DFT (r2SCAN) run on low-density a-InGaZnO4 model with ρ = 5.24 g·cm⁻³, O atom (bonded to 1 In and 2 Zn; to 2 In and 2 Zn without the defect; 3.13 Å from the defect) at an O vacancy holding two H (charge 0; as two H on metals; the missing O was bonded to 1 In, 1 Ga and 1 Zn; nearest metals Ga at 1.7 Å, Zn at 1.8 Å, In at 2.7 Å, Zn at 2.8 Å and In at 3.5 Å) (remark: not checked against measurements; a learned potential made the glass; with the core hole its sign may differ) finished: initial-state contribution to the O 1s binding energy shift from the average over O atoms in the defect-free film = -0.40 eV, ΔE_B(O 1s, initial state) with respect to the same site in the defect-free cell = -0.07 eV
DFT (r2SCAN) run on amorphous phase of In-Ga-Zn-O with 3:1:2 cation stoichiometry, O atom (bonded to 3 In and 1 Zn; 3.07 Å from the defect) (the 3rd highest in shift of 3 such) at interstitial H (charge -1; as a hydroxyl; nearest metals Zn at 2.3 Å, Zn at 2.5 Å, In at 2.6 Å, In at 2.6 Å and In at 2.9 Å) (remark: not checked against measurements; a learned potential made the glass; it may ionize in a larger cell; metals trap two of the electrons, and in HSE06 such forms are almost never as stable as charge +1; without the cell's charged background, about 0.2 eV higher per unit of positive charge; with the core hole its sign may differ) finished: initial-state contribution to the O 1s binding energy shift from the average over O atoms in the defect-free film = -0.04 eV, ΔE_B(O 1s, initial state) with respect to the same site in the defect-free cell = 0.19 eV
DFT (r2SCAN) run on amorphous phase of In-Ga-Zn-O with 5:1:3 cation stoichiometry, O atom (neighbours In at 2.12 Å (which has 6 O), In at 2.14 Å (6 O), In at 2.20 Å (5 O), In at 2.25 Å (6 O); 2.53 Å from the defect) at interstitial H (charge -1; as H on metal; nearest metals In at 1.9 Å, In at 1.9 Å, In at 2.5 Å, In at 2.8 Å and Zn at 3.3 Å) (remark: not checked against measurements; a learned potential made the glass; usually not the lowest form at this charge; without the cell's charged background, about 0.2 eV higher per unit of positive charge; with the core hole its sign may differ) finished: initial-state contribution to the O 1s binding energy shift from the average over O atoms in the defect-free film = -0.69 eV, ΔE_B(O 1s, initial state) with respect to the same site in the defect-free cell = -0.45 eV
DFT (r2SCAN) run on amorphous In-Ga-Zn oxide (In:Ga:Zn = 1:1:2), O atom (bonded to 1 In and 2 Zn; 2.99 Å from the defect) at interstitial H (charge +1; as a hydroxyl; nearest metals Zn at 2.2 Å, Zn at 2.5 Å, In at 2.6 Å, In at 2.8 Å and In at 2.8 Å) (remark: not checked against measurements; a learned potential made the glass; without the cell's charged background, about 0.2 eV higher per unit of positive charge; with the core hole its sign may differ) finished: initial-state contribution to the O 1s binding energy shift from the average over O atoms in the defect-free film = -0.10 eV, ΔE_B(O 1s, initial state) with respect to the same site in the defect-free cell = 0.46 eV
DFT (r2SCAN) run on a-InGaO (In:Ga = 1:1), O atom (bonded to 3 Ga; 3.03 Å from the defect) at an O vacancy holding one H (charge +1; as H on metal; the missing O was bonded to 1 In and 2 Ga; nearest metals Ga at 1.8 Å, Ga at 2.2 Å, In at 2.5 Å, Ga at 2.8 Å and In at 3.6 Å) (remark: not checked against measurements; a learned potential made the glass; without the cell's charged background, about 0.2 eV higher per unit of positive charge; with the core hole its sign may differ) finished: initial-state contribution to the O 1s binding energy shift from the average over O atoms in the defect-free film = 0.20 eV, ΔE_B(O 1s, initial state) with respect to the same site in the defect-free cell = -0.16 eV
DFT (r2SCAN) run on amorphous phase of In-Ga-Zn-O with 5:1:6 cation stoichiometry, O atom (bonded to 4 In; 2.85 Å from the defect) at an O vacancy (charge +2; the missing O was bonded to 3 In; nearest metals In at 2.3 Å, In at 2.5 Å, In at 3.0 Å, In at 3.2 Å and In at 3.3 Å) (remark: not checked against measurements; a learned potential made the glass; includes a lasting rearrangement of the glass; without the cell's charged background, about 0.2 eV higher per unit of positive charge; with the core hole its sign may differ) finished: initial-state contribution to the O 1s binding energy shift from the average over O atoms in the defect-free film = 0.44 eV, ΔE_B(O 1s, initial state) with respect to the same site in the defect-free cell = 0.43 eV
DFT (r2SCAN) run on amorphous phase of In-Ga-Zn-O with 1:2:1 cation stoichiometry, O atom (bonded to 2 In and 1 Ga; 3.38 Å from the defect) at interstitial H (charge -1; as H on metal; nearest metals In at 1.8 Å, In at 2.6 Å, In at 3.2 Å, In at 3.4 Å and Ga at 3.4 Å) (remark: not checked against measurements; a learned potential made the glass; usually not the lowest form at this charge; without the cell's charged background, about 0.2 eV higher per unit of positive charge; with the core hole its sign may differ) finished: initial-state contribution to the O 1s binding energy shift from the average over O atoms in the defect-free film = -0.16 eV, ΔE_B(O 1s, initial state) with respect to the same site in the defect-free cell = 0.18 eV
DFT (r2SCAN) run on a-GaZnO (Ga:Zn = 1:5), O atom (bonded to 3 Zn; 2.92 Å from the defect) at an O vacancy holding one H (charge -1; as H on metal; the missing O was bonded to 1 Ga and 2 Zn; nearest metals Zn at 1.8 Å, Zn at 2.1 Å, Zn at 2.7 Å, Zn at 2.7 Å and Ga at 2.9 Å) (remark: not checked against measurements; a learned potential made the glass; metals trap two of the electrons, and in HSE06 such forms are almost never as stable as charge +1; without the cell's charged background, about 0.2 eV higher per unit of positive charge; with the core hole its sign may differ) finished: initial-state contribution to the O 1s binding energy shift from the average over O atoms in the defect-free film = -1.16 eV, ΔE_B(O 1s, initial state) with respect to the same site in the defect-free cell = -0.22 eV
DFT (r2SCAN) run on amorphous In-Zn oxide (In:Zn = 1:3), O atom (bonded to 1 In and 3 Zn; 3.69 Å from the defect) at interstitial H (charge -1; as H on metal; nearest metals Zn at 1.7 Å, Zn at 1.8 Å, Zn at 2.5 Å, Zn at 2.6 Å and Zn at 3.0 Å) (remark: not checked against measurements; a learned potential made the glass; usually not the lowest form at this charge; includes a lasting rearrangement of the glass; without the cell's charged background, about 0.2 eV higher per unit of positive charge; with the core hole its sign may differ) finished: initial-state contribution to the O 1s binding energy shift from the average over O atoms in the defect-free film = -0.14 eV, ΔE_B(O 1s, initial state) with respect to the same site in the defect-free cell = 0.08 eV
DFT (r2SCAN) run on amorphous phase of In-Ga-Zn-O with 10:1:1 cation stoichiometry, O atom (neighbours Ga at 1.88 Å (which has 4 O), In at 2.09 Å (5 O), In at 2.18 Å (5 O), In at 2.58 Å (6 O); 2.48 Å from the defect) at an O vacancy (charge +2; the missing O was bonded to 3 In; nearest metals In at 2.3 Å, In at 2.3 Å, In at 2.5 Å, In at 3.1 Å and In at 3.2 Å) (remark: not checked against measurements; a learned potential made the glass; without the cell's charged background, about 0.2 eV higher per unit of positive charge; with the core hole its sign may differ) finished: initial-state contribution to the O 1s binding energy shift from the average over O atoms in the defect-free film = 0.56 eV, ΔE_B(O 1s, initial state) with respect to the same site in the defect-free cell = 0.38 eV
DFT (r2SCAN) run on amorphous phase of In-Ga-Zn-O with 2:3:1 cation stoichiometry, O atom (bonded to 3 Ga; 3.44 Å from the defect) at interstitial H (charge -1; as a hydroxyl; nearest metals Zn at 2.5 Å, Ga at 2.5 Å, Ga at 2.6 Å, Ga at 2.8 Å and Ga at 3.2 Å) (remark: not checked against measurements; a learned potential made the glass; metals trap two of the electrons, and in HSE06 such forms are almost never as stable as charge +1; without the cell's charged background, about 0.2 eV higher per unit of positive charge; with the core hole its sign may differ) finished: initial-state contribution to the O 1s binding energy shift from the average over O atoms in the defect-free film = 0.31 eV, ΔE_B(O 1s, initial state) with respect to the same site in the defect-free cell = -0.01 eV
DFT (r2SCAN) run on amorphous phase of In-Ga-Zn-O with 2:1:2 cation stoichiometry, O atom (bonded to 2 Ga and 1 Zn; 2.95 Å from the defect) at an O vacancy (charge 0; the missing O was bonded to 2 Ga and 1 Zn; nearest metals Ga at 1.4 Å, Ga at 1.7 Å, Zn at 2.0 Å, Zn at 3.0 Å and In at 3.2 Å) (remark: not checked against measurements; a learned potential made the glass; with the core hole its sign may differ) finished: initial-state contribution to the O 1s binding energy shift from the average over O atoms in the defect-free film = 0.04 eV, ΔE_B(O 1s, initial state) with respect to the same site in the defect-free cell = -0.14 eV